{"compound": "Ni-site S at the [11̄0] symmetric tilt Σ3 (112) grain boundary in CsCl-type NiAl", "system": "substituting for Ni 1.7 Å from the boundary plane, one solute atom per 0.80 nm²", "method": "DFT-r2SCAN", "remark": "not checked against measurements", "impurity segregation energy with respect to a substitutional lattice site in bulk NiAl (negative if bound) [eV]": 0.03}